DFT results

monoclinic CuRb2CsSiTe4 (Cm), temperature: 300 by Boltzmann equation in PET-MAD, on a structure that the potential relaxed and DFT didn't -> mean lattice thermal conductivity at 300 K by the Boltzmann equation in a learned potential 0.31 W/(m K), lattice thermal conductivity in its best direction at 300 K by the Boltzmann equation in a learned potential 0.41 W/(m K), lattice thermal conductivity in its worst direction at 300 K by the Boltzmann equation in a learned potential 0.24 W/(m K), ratio of the best direction's lattice thermal conductivity to the worst's at 300 K by the Boltzmann equation in a learned potential 1.72, mean lattice thermal conductivity with one isotope of each element at 300 K by the Boltzmann equation in a learned potential 0.31 W/(m K), mean width of the phonons, as a share of their frequency, at 300 K by the Boltzmann equation in a learned potential 6.45 %
cubic GaCsGe28P4 (F-43m) by HSE06 -> calculated least direct gap 1.08 eV, density 4.54 g/cm³, energy above competing phases 93 meV/atom